Relaxed structures from a DFT study of interstitial F at the Si core of the basal 90° Shockley partial in SiC (P63mc)

They can include metastable forms and reference structures, such as a clean host or a free molecule. Learned potentials proposed many of the starting structures, and made any amorphous part.

The defect in the dipole's cell (C448FSi448, charge +1), relaxed in r2SCAN:
897
Lattice="19.5527 -20.1928 -1.5565 17.7566 20.1928 1.5522 0 0 12.3107" pbc="T T T"
Si 8.973 -2.388 -0.184
C 8.889 -5.507 -0.063
C 17.591 -17.963 -0.015
Si 19.382 -17.34 -0.01
C 19.461 -15.447 -0.011
Si 15.95 -14.79 -0.012
Si 21.249 -14.821 -0.012
C 15.973 -12.903 -0.012
C 21.286 -12.918 -0.013
Si 14.208 -12.275 -0.012
Si 19.516 -12.286 -0.012
Si 24.855 -12.308 -0.02
C 14.205 -10.403 -0.013
C 19.522 -10.393 -0.011
C 24.866 -10.394 -0.014
Si 12.429 -9.793 -0.015
Si 17.743 -9.764 -0.011
Si 23.085 -9.753 -0.012
Si 28.434 -9.76 -0.016
C 12.41 -7.92 -0.019
C 17.72 -7.872 -0.01
C 23.077 -7.84 -0.009
C 28.444 -7.828 -0.01
Si 8.882 -7.356 -0.035
Si 14.169 -7.284 -0.012
Si 19.488 -7.24 -0.009
Si 24.859 -7.196 -0.008
Si 30.239 -7.209 -0.019
C 14.127 -5.407 -0.008
C 19.433 -5.349 -0.006
C 24.83 -5.279 -0.002
C 30.269 -5.291 -0.024
Si 10.643 -4.889 -0.019
Si 5.411 -4.814 -0.022
Si 15.87 -4.749 -0.005
Si 21.196 -4.706 -0.007
Si 32.092 -4.693 -0.013
Si 26.623 -4.618 0.028
C 10.651 -3.058 -0.008
C 5.493 -2.928 -0.019
C 15.768 -2.858 0.002
C 21.076 -2.808 -0.009
C 32.18 -2.786 -0.02
Si 13.982 -2.255 0.004
Si 3.794 -2.238 0.01
Si 19.252 -2.197 -0.004
Si 24.629 -2.121 0.016
Si 30.401 -2.113 -0.031
C 13.777 -0.367 0.028
C 19.035 -0.311 -0.004
C 36.023 -0.303 -0.008
C 26.572 -2.679 0.086
C 4.059 -0.346 0.071
Si 5.935 0.243 0.122
Si 11.984 0.229 0.071
Si 27.531 0.517 0.195
Si 9.403 0.204 1.202
F 26.183 0.029 1.278
C 8.072 -3.03 1.363
C 8.966 2.096 1.413
C 20.24 -17.979 1.533
C 22.124 -15.464 1.529
C 16.814 -15.43 1.526
Si 18.592 -14.805 1.527
Si 23.923 -14.849 1.521
C 13.326 -12.885 1.526
C 18.626 -12.91 1.526
C 23.956 -12.936 1.521
Si 16.86 -12.279 1.526
Si 22.181 -12.293 1.525
C 11.548 -10.416 1.524
C 16.861 -10.397 1.527
C 22.192 -10.391 1.527
C 27.54 -10.405 1.522
Si 9.772 -9.811 1.522
Si 15.085 -9.777 1.526
Si 20.409 -9.76 1.528
Si 25.762 -9.752 1.525
C 9.764 -7.948 1.51
C 15.062 -7.894 1.526
C 20.391 -7.859 1.53
C 25.764 -7.826 1.53
Si 11.528 -7.327 1.525
Si 16.822 -7.257 1.529
Si 22.166 -7.224 1.53
Si 27.552 -7.186 1.534
C 6.258 -5.459 1.515
C 11.507 -5.467 1.529
C 16.769 -5.371 1.533
C 22.116 -5.326 1.533
C 27.563 -5.262 1.544
Si 8.03 -4.879 1.457
Si 13.239 -4.788 1.53
Si 18.522 -4.726 1.533
Si 23.889 -4.677 1.534
Si 29.4 -4.667 1.532
C 2.894 -2.872 1.541
C 13.164 -2.898 1.542
C 18.405 -2.832 1.537
C 23.763 -2.776 1.537
C 29.487 -2.775 1.532
Si 6.374 -2.359 1.526
Si 11.393 -2.312 1.526
Si 16.6 -2.216 1.543
Si 21.918 -2.174 1.536
Si 33.134 -2.175 1.526
C 21.656 -0.285 1.534
C 33.382 -0.28 1.5
Si 19.856 0.332 1.542
Si 35.182 0.338 1.523
Si 30.049 0.398 1.536
Si 24.657 0.56 1.507
C 19.706 2.223 1.543
Si 5.186 2.798 1.544
Si 10.748 2.758 1.515
Si 16.142 2.824 1.547
Si 21.444 2.873 1.543
Si 31.887 2.903 1.543
C 5.251 4.699 1.535
C 10.685 4.661 1.531
C 16.061 4.714 1.543
C 21.386 4.752 1.545
C 31.931 4.784 1.541
Si 7.058 5.31 1.508
Si 12.466 5.317 1.54
Si 17.83 5.358 1.543
Si 23.135 5.407 1.55
Si 28.423 5.446 1.547
C 7.078 7.233 1.526
C 12.442 7.228 1.54
C 17.795 7.252 1.543
C 23.115 7.281 1.545
C 28.421 7.309 1.541
Si 10.654 7.855 1.537
Si 16.009 7.871 1.543
Si 21.337 7.889 1.544
Si 26.649 7.911 1.545
C 10.658 9.775 1.541
C 16.007 9.765 1.543
C 21.328 9.764 1.542
C 26.643 9.77 1.537
Si 14.229 10.402 1.543
Si 19.557 10.396 1.543
Si 24.867 10.38 1.539
C 24.866 12.247 1.534
C 14.254 12.309 1.545
C 19.573 12.286 1.544
Si 16.043 12.929 1.546
Si 21.349 12.898 1.541
C 16.101 14.823 1.548
C 21.392 14.779 1.542
Si 17.898 15.449 1.548
Si 27.713 -2.105 1.593
C 11.151 -0.422 1.592
C 1.352 -0.316 1.55
C 16.379 -0.331 1.56
Si 3.159 0.303 1.567
Si 14.558 0.285 1.584
C 3.358 2.195 1.55
C 14.374 2.178 1.551
C 30.115 2.292 1.555
C 24.887 2.358 1.552
Si 26.665 2.948 1.607
C 26.657 4.807 1.563
C 18.013 17.346 1.554
Si 16.267 17.994 1.55
C 28.33 -0.242 1.684
C 6.747 -0.523 1.758
C 8.277 -0.528 2.472
Si 8.808 -2.359 2.906
Si 8.882 -7.343 3.045
C 8.878 -5.483 3.02
Si 10.617 -4.834 3.049
C 30.875 -0.252 3.038
Si 7.942 2.72 2.972
C 7.954 4.644 3.026
C 17.587 -17.963 3.066
Si 19.378 -17.339 3.069
C 19.458 -15.446 3.067
Si 15.956 -14.78 3.066
Si 21.247 -14.82 3.066
C 15.979 -12.897 3.066
C 21.285 -12.918 3.064
Si 14.21 -12.277 3.067
Si 19.514 -12.286 3.066
Si 24.857 -12.309 3.058
C 14.206 -10.406 3.066
C 19.521 -10.394 3.067
C 24.868 -10.395 3.063
Si 12.431 -9.798 3.063
Si 17.742 -9.766 3.067
Si 23.086 -9.754 3.066
Si 28.434 -9.758 3.064
C 12.417 -7.93 3.059
C 17.719 -7.873 3.068
C 23.077 -7.84 3.068
C 28.444 -7.827 3.073
Si 14.171 -7.285 3.063
Si 19.487 -7.241 3.069
Si 24.86 -7.196 3.068
Si 30.239 -7.208 3.076
C 14.13 -5.408 3.065
C 19.431 -5.35 3.072
C 24.832 -5.279 3.07
C 30.271 -5.291 3.085
Si 5.411 -4.819 3.064
Si 15.87 -4.747 3.072
Si 21.194 -4.708 3.072
Si 32.099 -4.701 3.074
Si 26.624 -4.613 3.069
C 5.499 -2.942 3.073
C 10.574 -2.939 3.056
C 15.765 -2.854 3.08
C 21.07 -2.812 3.075
C 32.201 -2.805 3.079
C 26.573 -2.664 3.062
Si 3.789 -2.248 3.08
Si 13.973 -2.248 3.087
Si 19.249 -2.198 3.078
Si 24.651 -2.126 3.054
Si 30.438 -2.116 3.072
C 13.691 -0.366 3.141
C 3.977 -0.35 3.11
C 19.025 -0.313 3.079
C 36.014 -0.301 3.076
C 24.258 -0.246 3.071
Si 5.769 0.24 3.146
Si 0.516 0.322 3.093
Si 17.226 0.313 3.089
Si 22.44 0.358 3.103
Si 32.607 0.363 3.062
C 6.071 2.132 3.067
C 11.657 2.12 3.087
C 17.058 2.205 3.084
C 22.329 2.25 3.089
C 32.728 2.257 3.077
C 27.539 2.357 3.139
Si 2.495 2.832 3.092
Si 13.445 2.784 3.091
Si 18.808 2.847 3.083
Si 24.047 2.94 3.117
Si 34.502 2.874 3.077
Si 29.293 2.995 3.089
C 13.373 4.682 3.081
C 18.733 4.732 3.082
C 24.021 4.799 3.098
C 29.302 4.844 3.079
Si 9.757 5.281 3.065
Si 15.151 5.337 3.083
Si 20.49 5.378 3.084
Si 25.779 5.432 3.102
Si 31.076 5.436 3.079
C 9.758 7.211 3.075
C 15.12 7.24 3.082
C 20.459 7.263 3.082
C 25.769 7.298 3.085
Si 7.978 7.865 3.069
Si 13.331 7.861 3.082
Si 18.679 7.88 3.082
Si 23.992 7.9 3.084
Si 29.31 7.914 3.08
C 13.332 9.768 3.082
C 18.671 9.765 3.082
C 23.984 9.765 3.079
Si 11.554 10.419 3.081
Si 16.898 10.4 3.082
Si 22.211 10.389 3.08
C 11.571 12.344 3.084
C 16.92 12.297 3.084
C 22.218 12.268 3.08
Si 13.37 12.949 3.083
Si 18.702 12.918 3.084
Si 23.991 12.866 3.073
C 18.757 14.807 3.086
C 13.418 14.85 3.084
Si 20.543 15.427 3.084
Si 15.23 15.466 3.086
C 15.34 17.365 3.088
Si 18.919 17.979 3.094
Si 11.813 0.219 3.188
Si 27.923 0.554 3.421
Si 8.339 0.213 4.293
C 8.058 -3.009 4.496
Si 29.999 0.535 4.476
C 8.795 2.082 4.503
C 20.238 -17.977 4.607
C 22.123 -15.462 4.603
C 16.809 -15.434 4.605
Si 18.589 -14.808 4.606
Si 23.923 -14.847 4.596
C 13.323 -12.892 4.605
C 18.625 -12.912 4.605
C 23.955 -12.935 4.597
Si 16.859 -12.28 4.606
Si 22.181 -12.293 4.602
C 11.549 -10.414 4.602
C 16.86 -10.397 4.606
C 22.192 -10.391 4.604
C 27.539 -10.406 4.599
Si 9.772 -9.812 4.597
Si 15.084 -9.775 4.604
Si 20.41 -9.76 4.606
Si 25.761 -9.751 4.603
C 9.765 -7.95 4.583
C 15.061 -7.892 4.604
C 20.392 -7.858 4.607
C 25.762 -7.824 4.608
Si 11.527 -7.325 4.589
Si 16.822 -7.257 4.607
Si 22.168 -7.223 4.608
Si 27.545 -7.175 4.611
C 6.258 -5.465 4.597
C 11.506 -5.461 4.582
C 16.768 -5.371 4.61
C 22.122 -5.323 4.61
C 27.536 -5.234 4.621
Si 8.021 -4.87 4.556
Si 13.245 -4.8 4.604
Si 18.521 -4.727 4.612
Si 23.9 -4.672 4.611
Si 29.344 -4.604 4.606
C 2.896 -2.866 4.621
C 13.178 -2.92 4.614
C 18.403 -2.833 4.617
C 23.798 -2.769 4.609
C 29.343 -2.624 4.601
Si 11.412 -2.365 4.626
Si 6.378 -2.3 4.608
Si 16.601 -2.217 4.62
Si 21.929 -2.178 4.614
Si 33.144 -2.176 4.61
C 1.367 -0.317 4.641
C 16.392 -0.331 4.627
C 21.632 -0.3 4.619
C 33.388 -0.283 4.615
Si 14.583 0.287 4.642
Si 19.847 0.329 4.621
Si 35.181 0.338 4.621
Si 25.085 0.394 4.609
C 3.373 2.19 4.634
C 14.389 2.181 4.624
C 19.703 2.222 4.623
C 24.952 2.287 4.629
C 30.15 2.387 4.619
Si 10.679 2.686 4.599
Si 5.206 2.783 4.627
Si 16.149 2.826 4.623
Si 21.44 2.873 4.628
Si 31.904 2.938 4.616
C 10.652 4.621 4.61
C 5.258 4.689 4.615
C 16.066 4.715 4.621
C 21.384 4.754 4.624
C 26.663 4.823 4.642
C 31.944 4.808 4.616
Si 7.065 5.296 4.588
Si 12.448 5.297 4.617
Si 17.832 5.359 4.622
Si 23.132 5.418 4.629
Si 28.427 5.443 4.628
C 7.081 7.225 4.604
C 12.434 7.217 4.618
C 17.796 7.253 4.621
C 23.112 7.288 4.623
C 28.425 7.309 4.621
Si 10.652 7.856 4.614
Si 16.011 7.872 4.62
Si 21.335 7.892 4.622
Si 26.651 7.909 4.623
C 10.658 9.775 4.618
C 16.007 9.766 4.621
C 21.327 9.766 4.62
C 26.642 9.768 4.614
Si 14.23 10.405 4.62
Si 19.556 10.397 4.621
Si 24.868 10.382 4.616
C 14.253 12.312 4.622
C 19.572 12.286 4.622
C 24.867 12.251 4.611
Si 16.043 12.93 4.623
Si 21.348 12.897 4.62
C 16.101 14.824 4.625
C 21.391 14.777 4.621
Si 17.898 15.45 4.626
C 18.012 17.349 4.632
Si 16.264 17.994 4.63
Si 27.379 -2.061 4.664
C 6.595 -0.403 4.687
Si 3.187 0.298 4.667
Si 26.672 2.964 4.667
C 11.02 -0.535 4.836
C 26.879 -0.227 4.754
C 9.48 -0.556 5.513
Si 8.973 -2.388 5.971
C 17.587 -17.964 6.14
Si 19.379 -17.34 6.146
C 19.459 -15.447 6.144
Si 15.945 -14.794 6.143
Si 21.248 -14.822 6.144
C 15.972 -12.905 6.143
C 21.286 -12.919 6.142
Si 14.208 -12.275 6.142
Si 19.515 -12.286 6.143
Si 24.855 -12.308 6.135
C 14.204 -10.403 6.142
C 19.521 -10.394 6.144
C 24.866 -10.394 6.141
Si 12.429 -9.792 6.14
Si 17.743 -9.765 6.144
Si 23.085 -9.754 6.143
Si 28.434 -9.759 6.138
C 12.41 -7.92 6.136
C 17.719 -7.873 6.145
C 23.076 -7.842 6.146
C 28.443 -7.827 6.144
Si 8.882 -7.356 6.12
Si 14.169 -7.284 6.143
Si 19.487 -7.242 6.147
Si 24.858 -7.197 6.148
Si 30.237 -7.205 6.137
C 8.889 -5.507 6.092
C 14.127 -5.408 6.147
C 19.432 -5.351 6.149
C 30.264 -5.286 6.132
Si 10.643 -4.889 6.136
Si 5.411 -4.814 6.134
Si 32.088 -4.69 6.142
C 10.651 -3.058 6.147
C 5.494 -2.928 6.136
C 32.171 -2.783 6.137
Si 30.385 -2.109 6.124
C 24.218 -0.259 6.115
C 30.658 -0.218 6.08
Si 22.468 0.352 6.143
Si 32.516 0.372 6.125
C 11.683 2.121 6.142
Si 7.953 2.724 6.09
C 7.958 4.647 6.125
Si 9.758 5.284 6.144
Si 7.978 7.865 6.146
C 24.829 -5.283 6.154
Si 15.87 -4.75 6.15
Si 21.195 -4.71 6.151
Si 26.619 -4.616 6.183
C 15.767 -2.858 6.158
C 21.075 -2.814 6.153
C 26.562 -2.676 6.239
Si 13.982 -2.255 6.16
Si 3.795 -2.239 6.166
Si 19.251 -2.199 6.156
Si 24.636 -2.116 6.172
C 13.775 -0.367 6.184
C 4.06 -0.346 6.226
C 19.028 -0.314 6.166
C 36.025 -0.304 6.152
Si 11.983 0.228 6.226
Si 0.511 0.323 6.168
Si 17.218 0.311 6.173
C 6.101 2.141 6.183
C 17.056 2.205 6.166
C 22.337 2.247 6.154
C 27.517 2.349 6.218
C 32.707 2.257 6.154
Si 2.492 2.835 6.167
Si 13.457 2.796 6.154
Si 18.809 2.844 6.164
Si 24.058 2.936 6.157
Si 29.274 2.946 6.17
Si 34.492 2.869 6.157
C 13.377 4.689 6.156
C 18.733 4.731 6.162
C 24.024 4.801 6.157
C 29.295 4.816 6.165
Si 15.154 5.34 6.157
Si 20.491 5.377 6.163
Si 25.781 5.439 6.175
Si 31.067 5.425 6.157
C 9.758 7.213 6.152
C 15.121 7.241 6.158
C 20.46 7.263 6.161
C 25.768 7.304 6.164
Si 13.332 7.861 6.156
Si 18.679 7.88 6.16
Si 23.992 7.902 6.161
Si 29.311 7.918 6.157
C 13.334 9.766 6.158
C 18.671 9.765 6.16
C 23.983 9.766 6.156
Si 11.556 10.414 6.159
Si 16.898 10.4 6.16
Si 22.211 10.389 6.158
C 11.577 12.332 6.163
C 16.92 12.298 6.162
C 22.218 12.268 6.157
Si 13.373 12.947 6.164
Si 18.702 12.918 6.161
Si 23.992 12.864 6.152
C 13.424 14.847 6.167
C 18.757 14.808 6.164
Si 20.543 15.429 6.163
Si 15.233 15.464 6.166
C 15.347 17.363 6.17
Si 18.921 17.98 6.175
Si 5.935 0.243 6.278
Si 27.166 0.536 6.504
Si 9.402 0.204 7.357
C 8.072 -3.03 7.518
Si 8.03 -4.879 7.612
Si 25.075 0.534 7.563
C 8.965 2.096 7.569
C 20.239 -17.979 7.687
C 22.124 -15.464 7.684
C 16.811 -15.431 7.681
Si 18.59 -14.806 7.681
Si 23.923 -14.849 7.677
C 13.327 -12.884 7.682
C 18.625 -12.911 7.682
C 23.956 -12.936 7.676
Si 16.859 -12.28 7.681
Si 22.181 -12.293 7.68
C 11.548 -10.414 7.681
C 16.86 -10.398 7.682
C 22.192 -10.392 7.682
C 27.54 -10.405 7.677
Si 9.772 -9.81 7.678
Si 15.084 -9.777 7.682
Si 20.409 -9.761 7.683
Si 25.761 -9.753 7.68
C 9.764 -7.947 7.666
C 15.061 -7.895 7.681
C 20.391 -7.86 7.685
C 25.763 -7.828 7.685
Si 11.528 -7.327 7.681
Si 16.822 -7.258 7.684
Si 22.166 -7.226 7.686
Si 27.55 -7.187 7.688
C 6.258 -5.459 7.671
C 11.507 -5.467 7.684
C 16.768 -5.372 7.688
C 22.117 -5.33 7.689
C 27.558 -5.264 7.698
Si 13.239 -4.789 7.685
Si 18.521 -4.728 7.689
Si 23.889 -4.676 7.691
Si 29.389 -4.657 7.686
C 2.894 -2.872 7.696
C 13.164 -2.898 7.698
C 18.402 -2.835 7.693
C 23.771 -2.778 7.696
C 29.459 -2.757 7.686
Si 6.374 -2.359 7.681
Si 11.392 -2.312 7.682
Si 16.599 -2.218 7.699
Si 21.929 -2.177 7.693
Si 33.127 -2.174 7.681
C 11.151 -0.422 7.748
C 1.354 -0.317 7.706
C 16.373 -0.332 7.717
C 21.679 -0.293 7.694
C 33.37 -0.281 7.657
Si 3.16 0.303 7.723
Si 14.555 0.285 7.74
Si 19.874 0.33 7.701
Si 35.175 0.337 7.679
Si 29.938 0.397 7.67
C 3.359 2.195 7.706
C 14.373 2.178 7.707
C 19.716 2.222 7.7
C 30.089 2.288 7.709
C 24.911 2.384 7.706
Si 5.186 2.798 7.699
Si 10.748 2.758 7.671
Si 16.141 2.824 7.703
Si 21.457 2.868 7.697
Si 31.868 2.896 7.696
Si 26.664 2.991 7.747
C 5.251 4.699 7.69
C 10.685 4.661 7.686
C 16.061 4.714 7.699
C 21.391 4.75 7.701
C 26.665 4.842 7.724
C 31.924 4.779 7.696
Si 7.058 5.31 7.664
Si 12.465 5.317 7.695
Si 17.829 5.358 7.699
Si 23.141 5.406 7.705
Si 28.428 5.457 7.699
C 7.078 7.233 7.682
C 12.442 7.228 7.696
C 17.795 7.252 7.699
C 23.116 7.281 7.701
C 28.426 7.319 7.696
Si 10.653 7.856 7.693
Si 16.009 7.871 7.698
Si 21.338 7.889 7.699
Si 26.651 7.913 7.7
C 10.658 9.775 7.696
C 16.006 9.765 7.699
C 21.328 9.764 7.697
C 26.643 9.772 7.692
Si 14.229 10.403 7.699
Si 19.557 10.397 7.698
Si 24.867 10.381 7.694
C 24.866 12.247 7.69
C 14.254 12.309 7.702
C 19.573 12.286 7.699
Si 16.043 12.929 7.701
Si 21.349 12.898 7.697
C 16.101 14.823 7.704
C 21.392 14.779 7.698
Si 17.898 15.449 7.704
C 18.013 17.345 7.711
Si 16.267 17.994 7.708
Si 27.665 -2.097 7.753
C 6.747 -0.523 7.913
C 28.163 -0.239 7.874
C 8.277 -0.528 8.628
Si 8.808 -2.359 9.061
Si 7.942 2.72 9.127
C 17.586 -17.963 9.218
Si 19.377 -17.339 9.223
C 19.458 -15.446 9.221
Si 15.957 -14.779 9.221
Si 21.247 -14.82 9.221
C 15.979 -12.896 9.222
C 21.285 -12.918 9.219
Si 14.211 -12.277 9.222
Si 19.514 -12.286 9.221
Si 24.857 -12.31 9.213
C 14.206 -10.406 9.222
C 19.521 -10.394 9.222
C 24.868 -10.396 9.219
Si 12.431 -9.797 9.219
Si 17.742 -9.766 9.222
Si 23.085 -9.755 9.221
Si 28.434 -9.759 9.219
C 12.416 -7.93 9.215
C 17.718 -7.874 9.223
C 23.077 -7.842 9.224
C 28.443 -7.827 9.228
Si 8.882 -7.343 9.2
Si 14.171 -7.285 9.219
Si 19.487 -7.242 9.224
Si 24.859 -7.199 9.224
Si 30.238 -7.206 9.229
C 8.878 -5.483 9.175
C 14.13 -5.409 9.22
C 19.431 -5.352 9.228
C 24.831 -5.286 9.226
C 30.266 -5.287 9.237
Si 5.411 -4.819 9.22
Si 10.617 -4.834 9.205
Si 15.869 -4.748 9.227
Si 21.194 -4.71 9.226
Si 32.094 -4.697 9.228
Si 26.622 -4.624 9.227
C 5.499 -2.942 9.228
C 10.574 -2.939 9.212
C 15.763 -2.855 9.235
C 21.071 -2.818 9.228
C 32.189 -2.8 9.233
C 26.571 -2.687 9.226
Si 3.79 -2.248 9.235
Si 13.972 -2.249 9.242
Si 19.25 -2.201 9.231
Si 24.679 -2.119 9.203
Si 30.42 -2.114 9.222
C 19.025 -0.317 9.227
C 36.014 -0.302 9.227
C 24.409 -0.233 9.172
C 30.823 -0.247 9.167
Si 0.516 0.322 9.247
Si 17.227 0.312 9.241
Si 22.539 0.363 9.206
Si 32.577 0.363 9.205
C 6.071 2.132 9.222
C 11.656 2.12 9.242
C 17.059 2.205 9.238
C 22.348 2.248 9.239
C 32.718 2.256 9.229
Si 2.494 2.832 9.247
Si 13.444 2.784 9.246
Si 18.811 2.847 9.234
Si 34.496 2.873 9.23
Si 29.287 3.002 9.241
C 7.954 4.644 9.181
C 13.372 4.683 9.236
C 18.734 4.732 9.236
C 29.302 4.849 9.235
Si 9.757 5.281 9.22
Si 15.15 5.337 9.238
Si 20.491 5.377 9.236
Si 31.075 5.437 9.234
C 9.758 7.21 9.23
C 15.119 7.24 9.237
C 20.46 7.263 9.237
C 25.769 7.306 9.244
Si 7.978 7.865 9.224
Si 13.331 7.862 9.237
Si 18.679 7.88 9.237
Si 23.992 7.903 9.239
Si 29.311 7.918 9.235
C 13.332 9.769 9.238
C 18.672 9.765 9.237
C 23.983 9.767 9.234
Si 11.553 10.42 9.236
Si 16.898 10.4 9.237
Si 22.211 10.39 9.236
C 11.57 12.346 9.239
C 16.921 12.297 9.239
C 22.218 12.269 9.235
Si 18.702 12.918 9.239
Si 23.991 12.867 9.228
Si 13.37 12.951 9.238
C 18.758 14.807 9.241
C 13.416 14.852 9.239
Si 20.543 15.426 9.239
Si 15.229 15.467 9.242
C 15.336 17.366 9.243
Si 18.919 17.979 9.25
C 13.689 -0.367 9.297
C 3.977 -0.35 9.265
Si 5.769 0.24 9.301
Si 11.812 0.219 9.343
C 27.533 2.372 9.294
Si 24.063 2.934 9.251
C 24.027 4.8 9.254
Si 25.781 5.443 9.257
Si 27.877 0.563 9.566
Si 8.339 0.213 10.449
Si 30 0.545 10.631
C 9.765 -7.949 10.739
Si 11.527 -7.325 10.745
C 11.506 -5.461 10.738
Si 8.021 -4.87 10.711
C 8.058 -3.009 10.652
C 21.656 -0.297 10.721
C 8.795 2.082 10.658
Si 7.065 5.296 10.743
C 20.238 -17.977 10.761
C 22.123 -15.462 10.758
C 16.812 -15.432 10.76
Si 18.592 -14.807 10.761
Si 23.923 -14.847 10.752
C 13.323 -12.891 10.761
C 18.626 -12.911 10.761
C 23.955 -12.935 10.752
Si 16.86 -12.279 10.761
Si 22.181 -12.293 10.757
C 11.549 -10.416 10.758
C 16.86 -10.396 10.762
C 22.192 -10.391 10.76
C 27.539 -10.406 10.754
Si 9.772 -9.812 10.753
Si 15.085 -9.775 10.76
Si 20.41 -9.759 10.761
Si 25.761 -9.752 10.758
C 15.061 -7.892 10.76
C 20.393 -7.858 10.763
C 25.762 -7.826 10.763
Si 16.822 -7.257 10.762
Si 22.169 -7.222 10.763
Si 27.546 -7.179 10.767
C 6.258 -5.465 10.752
C 16.768 -5.372 10.765
C 22.124 -5.321 10.765
C 27.538 -5.24 10.778
Si 13.245 -4.8 10.759
Si 18.521 -4.727 10.766
Si 23.902 -4.669 10.763
Si 29.346 -4.61 10.763
C 2.896 -2.866 10.776
C 13.178 -2.92 10.77
C 18.403 -2.834 10.77
C 23.804 -2.76 10.757
C 29.344 -2.626 10.761
Si 11.411 -2.365 10.782
Si 6.378 -2.3 10.764
Si 16.601 -2.218 10.774
Si 21.934 -2.176 10.757
Si 33.143 -2.175 10.761
Si 27.388 -2.088 10.815
C 6.595 -0.403 10.843
C 1.368 -0.317 10.795
C 16.392 -0.331 10.78
C 33.383 -0.282 10.753
Si 3.187 0.298 10.822
Si 14.583 0.287 10.796
Si 19.859 0.329 10.752
Si 35.179 0.339 10.767
Si 25.102 0.408 10.772
C 3.373 2.19 10.789
C 14.389 2.181 10.779
C 19.706 2.222 10.771
C 24.956 2.295 10.79
C 30.152 2.394 10.772
Si 10.679 2.686 10.754
Si 5.206 2.783 10.783
Si 16.15 2.826 10.776
Si 21.443 2.873 10.768
Si 31.908 2.941 10.769
Si 26.67 2.974 10.812
C 10.652 4.621 10.766
C 5.258 4.689 10.77
C 16.066 4.715 10.775
C 21.385 4.753 10.775
C 26.664 4.826 10.801
C 31.946 4.81 10.772
Si 12.448 5.297 10.772
Si 17.832 5.359 10.775
Si 23.132 5.419 10.778
Si 28.429 5.447 10.782
C 7.081 7.225 10.759
C 12.434 7.217 10.773
C 17.796 7.253 10.776
C 23.112 7.289 10.778
C 28.426 7.311 10.777
Si 10.652 7.856 10.769
Si 16.01 7.872 10.775
Si 21.335 7.892 10.776
Si 26.651 7.911 10.78
C 10.658 9.775 10.773
C 16.007 9.766 10.776
C 21.327 9.766 10.775
C 26.643 9.769 10.771
Si 14.23 10.405 10.775
Si 19.556 10.397 10.776
Si 24.868 10.382 10.772
C 14.253 12.312 10.777
C 19.572 12.286 10.777
C 24.867 12.251 10.767
Si 16.043 12.93 10.778
Si 21.348 12.897 10.775
C 16.1 14.825 10.779
C 21.391 14.777 10.776
Si 17.898 15.45 10.781
C 18.011 17.349 10.787
Si 16.264 17.994 10.783
C 26.894 -0.237 10.93
C 11.02 -0.535 10.992
C 9.48 -0.556 11.669
C 30.697 -0.218 12.226
Si 7.952 2.724 12.246
C 24.169 -0.244 12.256
Si 0.511 0.324 12.321
Si 17.221 0.312 12.322
Si 22.413 0.357 12.259
Si 32.54 0.375 12.27
C 6.101 2.141 12.339
C 11.684 2.121 12.297
C 17.056 2.205 12.318
C 22.325 2.252 12.307
C 32.716 2.26 12.306
Si 2.492 2.836 12.321
Si 13.457 2.796 12.309
Si 18.808 2.845 12.314
Si 24.045 2.945 12.297
Si 34.499 2.872 12.311
Si 29.302 2.959 12.33
C 7.958 4.647 12.281
C 13.378 4.689 12.311
C 18.733 4.73 12.315
C 24.02 4.802 12.314
C 29.296 4.818 12.322
Si 9.758 5.284 12.3
Si 15.154 5.34 12.312
Si 20.49 5.376 12.315
Si 25.778 5.435 12.331
Si 31.072 5.428 12.314
C 9.759 7.213 12.307
C 15.121 7.241 12.313
C 20.46 7.262 12.315
C 25.768 7.299 12.321
Si 7.978 7.865 12.301
Si 13.332 7.86 12.311
Si 18.679 7.88 12.315
Si 23.991 7.901 12.317
Si 29.31 7.916 12.314
C 13.334 9.766 12.313
C 18.671 9.765 12.315
C 23.983 9.765 12.312
Si 11.556 10.414 12.313
Si 16.898 10.4 12.315
Si 22.21 10.389 12.313
C 11.577 12.332 12.316
C 16.92 12.298 12.317
C 22.218 12.267 12.313
Si 13.373 12.947 12.318
Si 18.702 12.918 12.316
Si 23.992 12.864 12.308
C 13.424 14.848 12.32
C 18.757 14.808 12.319
Si 20.543 15.429 12.318
Si 15.233 15.465 12.32
C 15.345 17.363 12.322
Si 18.921 17.98 12.329
C 27.528 2.33 12.367
